Computed values

According to r2SCAN on rescaled PBEsol geometries, cleavage fracture on a (0001) plane decorated with Se_Co substitutional defects in cobalt (Co) [P63/mmc] (4.78 Se per nm² or 1 per 4 primitive cells of the plane, neutral cell, cut between atomic planes 1.98 Å apart) (remark: not checked against measurements) has a relaxed work of separation W_sep (both surfaces combined) of 2.65 J/m^2.

According to PBEsol on rescaled r2SCAN geometries, cleavage fracture along a (111) sheet of H_i defects in copper (Cu) [Fm-3m] (18.09 H per nm² or 1 per primitive cell of the plane, neutral cell, cut between atomic planes 2.06 Å apart) (remark: not checked against measurements) has a relaxed work of separation W_sep (both surfaces combined) of 1.619 J/m^2.

At the r²SCAN level, cleavage through a sheet of Ca on Ru sites in the (0001) plane of Ru [P63/mmc] (3.95 Ca per nm² or 1 per 4 primitive cells of the plane, neutral cell, cut between atomic planes 2.13 Å apart) (remark: not checked against measurements) shows a relaxed work of separation W_sep (both surfaces combined) of 3.46 J/m^2.

At the RPBE on rescaled r2SCAN geometries level, cleavage along the (100) plane of aluminum (Al) [Fm-3m] (cut between atomic planes 1.99 Å apart) (remark: not checked against measurements) shows a relaxed cleavage energy (sum over both faces, 1×1 cell) of 1.728 J/m^2, an unrelaxed cleavage energy (total for both faces) of 1.729 J/m^2 and a peak cohesive stress in unrelaxed cleavage, approximated by the stress at r2SCAN's peak-stress opening of 12.3 GPa.

According to r2SCAN+rVV10 on r2SCAN geometries, cleavage on the (211) plane of MgO [Fm-3m] (with a stepped cut in a cell of 5.93 × 7.27 Å) (remark: not checked against measurements) has a relaxed cleavage energy (sum over both faces, most stable structure found in r2SCAN) of 5.02 J/m^2.